DFT results

Compound & System & Theory & Remark & Binding energy of the Cr 2p3/2 photoemission line (zero at the Fermi level, calibrated using one measured line) [eV] \\
\hline
clean Rh(111) & Cr atom (in C4CrO4; bonded to 4 C, and to 3 Rh of the surface) of reacted Cr(CO)6 (split into C4CrO4 (on Rh) and 2 × CO (on Rh)), coverage = 1.01/nm2 & RPBE ΔSCF on r2SCAN+rVV10 geometries & its lab check passed, but had no case like this; its calibration, in a metal, may not carry over; other products may be lower; less sure for a transition metal in a compound & 573.92 \\